DFT results

The (010) surface of Sc3S (space group Cmcm) was studied in r2SCAN+rVV10, where its surface formation energy equals 1.2 J m-2.
The (010) surface of La10Bi8O27 (space group P1) was studied in r2SCAN meta-GGA (remark: may be polar), where its surface formation energy equals 0.3 J m-2.